Formula & Space group & Case & Theory & Minimum O-Ir distance [Å] & Displacement of O from the ideal lattice site [Å] \\
\hline
Ir (iridium) & No. 225 & Ti on one Ir site paired with O displaced from the center of a second, vacant Ir site, 4.56 Å pair in a 108-site cell, parent sites 3.85 Å apart, no host atom common to both first shells, O–Ir coordination number 3 & r2SCAN meta-GGA & 2.01 & 1.11 \\